compound; space group; theory; result
ordered Y2Ga0.5Al0.5Si3; P-6m2; linear response in r2SCAN; λep 0.87
NbI3Cl2; Imm2; HSE06; calculated minimum direct energy gap 2.21 eV
AgLuS2; R-3m; r2SCAN+rVV10; average volume per atom 20.4 Å³ per atom
BaHg2O2; C2/m; r2SCAN+rVV10; heat of formation -1.40 eV per atom